gas-phase reaction Sc(iPrCp)3 → Sc(iPrCp)2 + iPrCp by a collision-limit estimate on r2SCAN-D4//PBE0-D3(BJ) (remark: not checked against measurements) -> log10 of an upper bound on the high-pressure rate constant in s⁻¹ at 200 °C -9.1, log10 of an upper bound on the high-pressure rate constant in s⁻¹ at 300 °C -3.6, log10 of an upper bound on the high-pressure rate constant in s⁻¹ at 400 °C 0.2